Simulation summary

We ran rev-vdW-DF2 on CH2CHCH adsorbed on Co(0001) (remark: this method missed its lab check) and found that its E_f (vs. CH₄(g), H₂(g)) is 2.43 eV.

When the reaction O-H* + RuO4 → O-RuO3(OH)* on 4H-SiC(0001) with each outermost Si atom capped by a single OH (at a gas pressure of 10 Pa, in a 0.98 nm² simulation cell) is calculated with transition-state theory on r2SCAN+rVV10 (remark: this method missed its lab check on sticking probabilities; a higher saddle may lie on the way; an electron probably moves on adsorption; on the hexagonally stacked one of this polytype's two terraces; the path was followed in a higher electronic state), the Arrhenius activation energy at 250 °C, relative to the adsorbed state is 1.28 eV, the lg(A/s⁻¹) for the forward reaction of the adsorbed reactant, T = 250 °C is 11.6, the log10 of the surface reaction rate constant relative to the adsorbed state, k in s⁻¹, T = 250 °C is -0.7 and the lg(rf / s⁻¹) per site, reverse reaction excluded, T = 250 °C is -8.9.

We ran HSE06 on r2SCAN geometries on an O atom (bonded to 2 Ga and 2 Zn; to 1 Ga and 2 Zn without the defect; 2.65 Å from the defect) at interstitial H (charge -1; as H on metal; nearest metals Ga at 1.6 Å, Ga at 2.0 Å, Zn at 2.6 Å, Zn at 3.1 Å and In at 3.3 Å) in amorphous In-Ga-Zn oxide (In:Ga:Zn = 2:1:3) (remark: such values missed their lab check; a learned potential made the glass; usually not the lowest form at this charge) and found that its ¹⁷O C_Q is 3.48 MHz.

When a free-standing (001) slab of tetragonal (P42/nmc) ZrO₂ with 8 cation layers (indices defined for lattice constants 3.6, 3.6, 5.2 Å, nothing adsorbed) is calculated with r2SCAN on r2SCAN+rVV10 geometries (remark: not checked against measurements), the E_surf (mean of both faces) is 1.39 J m⁻², the E − E(bulk monoclinic P21/c) is 359.2 meV per cation, the ΔE_bulk of the parent phase relative to the m-phase (P21/c) is 79.8 meV per cation and the absolute vacuum-level difference between the two surfaces is 0.00 eV.

When Co_In in bixbyite indium(III) oxide (Ia3̄) (charge 0, spin 2, on the In site with 6 O at a mean 2.18 Å, about S6 symmetry, nucleus: Co with 6 O at 2.06 to 2.08 Å, part of the defect and with the most spin) is calculated with DD-PBE0 on HSE06 geometries (remark: transition-metal guests' couplings missed their lab check; the orbital term is left out, and may be large), the A_iso(⁵⁹Co) is -172 MHz and the anisotropic ⁵⁹Co hyperfine parameter b (A∥ = a + 2b) is -45.1 MHz.

When NiAl (nickel monoaluminide) (Pm3̄m) (stretched along [100] with all other stress components relaxed to a constant 4 GPa hydrostatic pressure, stress and strain in excess of their hydrostatic values) is calculated with DFT (r2SCAN) (remark: past the first instability in r2SCAN), the transverse strain ε_[010] under an applied tensile strain of 55% is -11.7 %, the transverse strain ε_[010] under an applied tensile strain of 57.5% is -11.8 %, the transverse strain ε_[010] under an applied tensile strain of 60% is -11.9 %, the transverse strain ε_[010] under an applied tensile strain of 62.5% is -12.0 %, the transverse strain ε_[010] under an applied tensile strain of 65% is -12.1 % and the transverse strain ε_[010] under an applied tensile strain of 67.5% is -12.2 %.

When I loss from SiFI* to give SiF* and I* on Si-terminated C49-TiSi₂(021) (a axis shortest, b axis longest) is calculated with harmonic transition-state theory on rev-vdW-DF2 (remark: this method missed its lab check on barriers; the saddle has no imaginary mode on a rigid slab; the surface itself rearranges; the barrier may be too low, as DFT didn't follow the whole path), the decadic logarithm of the forward rate coefficient in s⁻¹ at 200 °C is 11.9, the decadic logarithm of the forward rate coefficient in s⁻¹ at 300 °C is 12.0, the decadic logarithm of the forward rate coefficient in s⁻¹ at 400 °C is 12.1 and the log10 kb (s⁻¹ per site, unit coverages) at 300 °C is 5.3.

We ran transition-state theory on ωB97M(2)//PBE0-D3(BJ) on the gas-phase reaction TaF4(OEt) → TaHF4 + MeCHO (remark: not checked against measurements; the saddle lies below the separated products) and found that its log10 of the high-pressure-limit rate constant in s⁻¹ at 200 °C is -7.9, its log10 of the high-pressure-limit rate constant in s⁻¹ at 300 °C is -4.2 and its log10 of the high-pressure-limit rate constant in s⁻¹ at 400 °C is -1.6.

We ran harmonic transition-state theory on RPBE//rev-vdW-DF2 on the reaction BOH* → OH* + B* on Ru(0001) and found that its decadic logarithm of the forward rate coefficient in s⁻¹ at 200 °C is -10.2, its decadic logarithm of the forward rate coefficient in s⁻¹ at 300 °C is -6.4, its decadic logarithm of the forward rate coefficient in s⁻¹ at 400 °C is -3.7 and its log10 kb (s⁻¹ per site, unit coverages) at 300 °C is 6.2.

We ran LAK on r2SCAN geometries on Si-doped GaN (P63mc, 2.78% of Ga sites substituted, 1.2×10²¹ cm⁻³) (periodic dopants in the neutral charge state, lattice vectors of the r2SCAN-relaxed undoped host, spin-orbit effects omitted) (remark: not checked against measurements) and found that its Fermi level referenced to the CBM in the charged, jellium-compensated undoped cell with as many conduction electrons is 1.304 eV.

When a substrate-free HfO₂ film 2 cation layers thick, cut parallel to the (001) plane of the monoclinic P21/c crystal (clean slab) is calculated with r2SCAN on r2SCAN+rVV10 geometries (remark: not checked against measurements; it may have no barrier to the lower form; only metastable), the E_surf (mean of both faces) is 2.01 J m⁻², the E − E(bulk monoclinic P21/c) is 1654.3 meV per cation and the absolute vacuum-level difference between the two surfaces is 0.03 eV.

When the reaction O-H* + Hf(NMe2)4 → O-Hf(NMe2)3* + HNMe2 (Hf(NMe2)4 = tetrakis(dimethylamido)hafnium) at a full inhibitor layer of butanethiol (bound by BuSH + OH* → C4H9S* + H2O; 3.1 per nm²) on amorphous Ta₂O₅ surface with an OH density of 4.7 nm⁻² (at a gas pressure of 10 Pa, in a 1.27 nm² simulation cell) is calculated with transition-state theory on rev-vdW-DF2//r2SCAN+rVV10 (remark: not checked against measurements; from a constrained structure, not a true saddle; one patch of a glass that a learned potential made; the slab has a lower form; with estimated vibrations), the log10(net TOF / s⁻¹) at 150 °C, without competing reactions is -4.9, the log10(net TOF / s⁻¹) at 250 °C, without competing reactions is -5.2 and the log10(net TOF / s⁻¹) at 350 °C, without competing reactions is -5.5.

We ran PBE0-D3(BJ)//ωB97X-D3(BJ) on the gas-phase ion-pair formation e⁻ + SbH2(NHMe) → SbH2⁻ + NHMe⁺ (rearranged) + e⁻ (remark: not checked against measurements) and found that its 0 K thermochemical limit for the reaction is 7.01 eV.

We ran hybrid DFT (HSE06) on Wᵢ in ferroelectric lithium tantalate (R3c) (chemical potentials referenced to the elemental phases) (remark: a lower state may be missing; a hybrid suits this metal reservoir poorly; not checked against measurements) and found that its energy of formation for net charge +1 with the electron chemical potential at the VBM is 0.95 eV and its energy of formation for net charge 0 with the electron chemical potential at the VBM is 5.66 eV.

When O on As's site with added H near the interface of Al2O3 on As-terminated In0.5Ga0.5As(001) (d = 4.4 Å into In₀.₅Ga₀.₅As, interface 1: upper As-term. In₀.₅Ga₀.₅As(001)/Al₂O₃) is calculated with DFT (r2SCAN) (remark: one site in one model; not checked against measurements), the binding energy (positive if bound) relative to interstitial H 9.1 Å into the In0.5Ga0.5As (Fermi level at the VBM of In0.5Ga0.5As) is 1.03 eV, the binding energy (positive if bound) relative to interstitial H 9.1 Å into the In0.5Ga0.5As (Fermi level at mid-gap of In0.5Ga0.5As) is 1.22 eV and the binding energy (positive if bound) relative to interstitial H 9.1 Å into the In0.5Ga0.5As (Fermi level at the CBM of In0.5Ga0.5As) is 1.41 eV.

When (In, Ta):HfO₂, antipolar orthorhombic Pbca, In/(all cations) = 3.12%, Ta/(all cations) = 3.12% (relaxed lattice parameters and positions (zero stress), one Hf₃₀InTaO₆₄ SQS, no configurational averaging) is calculated with HSE06 on r2SCAN+rVV10 geometries (remark: not checked against measurements), the computed E_gap (counting any defect levels) is 5.43 eV.

When zinc-blende cuprous chloride (F4̄3m) is calculated with optB88-vdW//rev-vdW-DF2 (remark: not checked against measurements; has imaginary modes), the free energy of formation at 200 °C from solid copper and Cl₂ gas at 1 bar, with harmonic phonons is -0.421 eV/atom, the free energy of formation at 300 °C from solid copper and Cl₂ gas at 1 bar, with harmonic phonons is -0.394 eV/atom and the free energy of formation at 400 °C from solid copper and Cl₂ gas at 1 bar, with harmonic phonons is -0.368 eV/atom.

When a shorted capacitor of wurtzite Al0.75Sc0.25N (0001) between Ta-ended TaC(111) electrodes (8 cation planes thick, ordered alloy with zigzag chains of the rarer cation, rock-salt TaC strained to fit the film, abrupt single-domain model, at the interface that the polarization points toward) is calculated with r2SCAN+rVV10 (remark: not checked against measurements), the interfacial separation (outermost film cations to first electrode plane) is 2.33 Å, the corrugation of the electrode plane nearest the film is 0.07 Å, the electrode Bader charge (half nearest the interface) is 0.99 e/nm², the mean N Bader charge (outermost N sites of the film) is -2.26 e and the maximum vertical offset Δz of the film's N from its outermost cations (positive toward the electrode) is -0.33 Å.

We ran PBE0-D3(BJ)//ωB97X-D3(BJ) on the gas-phase dissociative ionization e⁻ + Ge(NMe2)3 → Ge(NMe2)2 + NMe2⁺ + 2 e⁻ (remark: not checked against measurements; a ground state's spin is unsure; the ion is taken intact, though it has a lower isomer) and found that its 0 K thermochemical limit for the reaction is 9.74 eV.

We ran PBE0-D3(BJ)//ωB97X-D3(BJ) on dissociative ionization of gaseous ClCO into CCl + O⁺ + 2 e⁻ by electron impact (remark: not checked against measurements) and found that its 0 K thermochemical limit for the reaction is 21.12 eV.

We ran DFT (r2SCAN) on interstitial hydrogen close to the interface of a HfO₂/SiO₂ bilayer on (001)-oriented Si₀.₇₅Ge₀.₂₅ biaxially strained to the Si lattice constant (0.7 Å into the amorphous SiO2 from interface 4, the lower (001) face of Si0.75Ge0.25 against SiO2, bonded to 1 O at charge +1, bonded to 1 Si at charge -1) (remark: one site in one model; one charge is only metastable; the defect moves or rebonds away from this site; not converged with the cell's size; its depth differs with its charge; the same calculation in HSE06 missed its lab check) and found that its ε(0/-1) − E_VBM, Si₀.₇₅Ge₀.₂₅ is -1.01 eV.

When Al_6 supported on CH₃-passivated Si(111), every top-layer Si atom capped by a single CH₃ (unreacted adsorbed state) is calculated with HSE06+D3(BJ)//r2SCAN+rVV10 (remark: the same calculation in r2SCAN+rVV10 missed its lab check), the energy of the heaped or upright form less the flat-lying form is -0.75 eV.

We ran transition-state theory on rev-vdW-DF2//r2SCAN+rVV10 on the etch step (*O)2SiF2 + H2O(g) → (*O)SiF2(OH) + *OH (H2O breaking the Si-O back bond; once the site has reacted with 1 HF) on α-cristobalite SiO₂(101) slab terminated with F at an areal density of 4.9 nm⁻² (1.63 nm² surface cell) (remark: r2SCAN+rVV10 missed its lab check on barriers; a lower path may exist) and found that its log10 of the reaction rate per free site in s⁻¹ from the gas phase at 1 Torr and 25 °C is -11.1, its log10 of the reaction rate per free site in s⁻¹ from the gas phase at 1 Torr and 250 °C is -5.5, its log10 of the reaction rate per free site in s⁻¹ from the gas phase at 1 Torr and 600 °C is -2.3, its base-10 logarithm of the first-order rate constant in s⁻¹ for reaction of the adsorbed reactant at 25 °C is -5.3 and its base-10 logarithm of the first-order rate constant in s⁻¹ for reaction of the adsorbed reactant at 250 °C is 1.8.

We ran LAK on r2SCAN geometries on an H atom (neighbours Zn at 1.70 Å (which has 3 O), In at 1.95 Å (5 O); nearest O at 2.56 and 2.70 Å) at an O vacancy holding two H (charge +2; as one H on metal and a hydroxyl; the missing O was bonded to 1 In, 2 Ga and 1 Zn; nearest metals Zn at 1.8 Å, In at 2.0 Å, Ga at 2.4 Å, Ga at 2.8 Å and Ga at 3.2 Å) in amorphous indium gallium zinc oxide with an atomic ratio of In:Ga:Zn = 1:2:1 (remark: such values missed their lab check, which had only other elements; a learned potential made the glass; includes a lasting rearrangement of the glass) and found that its ²H quadrupole coupling constant C_Q is 0.056 MHz and its quadrupole asymmetry parameter η is 0.31.

We ran ωB97M-V/SMD//B3LYP-D4 on the aqueous cleavage of the B-O bond of [B(OH)F2-OSiH3]⁻ (a cluster model of borosilicate glass) by water (helped by H3PO4) (3 further explicit waters, etchant at 1 mol/L, dissociative path) (remark: this method missed its lab check; the change with temperature is unreliable) and found that its free energy of activation ΔG_act (80 °C, max. rise from reactants or any prior minimum) is 79.9 kJ/mol, its common logarithm of the transition-state theory (TST) rate per bond per second in 1 molar etchant at 80 °C is 1.1, its free energy of activation ΔG_act (160 °C, max. rise from reactants or any prior minimum) is 95.2 kJ/mol and its common logarithm of the transition-state theory (TST) rate per bond per second in 1 molar etchant at 160 °C is 1.5.

We ran r2SCAN-D4//ωB97X-D3(BJ) on the gas-phase dissociative electron attachment e⁻ + SiBr(NMe2)3 → Si(NMe2)3⁻ + Br (remark: not checked against measurements) and found that its 0 K thermochemical limit for the reaction is 3.38 eV.

When the reaction Mo(MeCp)(CO)2(NO) → Mo(MeCp)(CO)(NO)* + CO (Mo(MeCp)(CO)2(NO) = dicarbonyl(methylcyclopentadienyl)(nitrosyl)molybdenum) on amorphous Al₂O₃ surface with an OH density of 7.2 nm⁻² (1.11 nm² supercell) is calculated with rev-vdW-DF2//r2SCAN+rVV10 (remark: not checked against measurements; one patch of a glass that a learned potential made; the slab has a lower form), the reaction energy to the adsorbed products, relative to the separated reactants is -0.03 eV, the ΔEr for non-interacting reactants going to non-interacting products is 0.15 eV and the energy of desorption of the volatile product is 0.19 eV.

We ran ωB97X-D3(BJ) on the transition state of the gas-phase reaction Hf(N(CH3)2)3Cp + HOSiH2OSiH2OH → Hf(OSiH2OSiH2OH)(N(CH3)2)3 + CpH (singlet path; second reactant: a molecular model of a pair of neighbouring silanols; surface modeled: silica) (remark: another of the model's groups binds in the highest saddle, which may lie too low) and found that its absolute value of the imaginary frequency is 1256 cm^-1, its bond length d_Hf–O of the additional bond between the two reacting species is 2.41 Å, its order of the additional hafnium-oxygen bond between the two reacting species from Mayer analysis is 0.30 and its Hirshfeld partial charge summed over the first reactant's atoms is -0.08 e.

When SiH₂F₂(ads) → SiHF₂(ads) + H(ads) on hexagonal MoSi₂(101̄1) (Si termination) is calculated with rev-vdW-DF2 (remark: this method missed its lab check; the saddle is mainly another motion than the bond's breaking), the activation energy (Ea) relative to the adsorbed reactant state is 0.31 eV and the energy of the activated complex relative to the reactant in the gas phase is 0.06 eV.

When the Ti(NH₂)₃ + NH₂ dissociation channel of the isolated Ti(NH₂)₄ molecule is calculated with CCSD(T)//ωB97X-D3(BJ) (remark: not checked against measurements), the bond strength (BDE, 0 K) is 3.80 eV.

We ran HSE06 on r2SCAN geometries on a Zn atom (neighbours O at 1.89, 1.92, 2.05 and 2.08 Å; nearest metal In at 2.92 Å; 2.36 Å from the defect) at interstitial H (charge +1; as a hydroxyl; nearest metals Zn at 2.4 Å, In at 2.5 Å, In at 2.7 Å, In at 2.7 Å and Zn at 3.6 Å) in low-density non-crystalline InGaZnO₄ (mass density 5.24 g/cm³) (remark: such values missed their lab check; a learned potential made the glass) and found that its C_Q (e²qQ/h) of ⁶⁷Zn is 21.7 MHz and its quadrupole asymmetry parameter η is 0.88.

We ran PBE0-D3(BJ)//ωB97X-D3(BJ) on the gas-phase dissociative electron attachment e⁻ + ZnCl2(NCMe) → ZnCl(NCMe) + Cl⁻ (NCMe: acetonitrile) (remark: not checked against measurements) and found that its 0 K thermochemical limit for the reaction is 1.00 eV.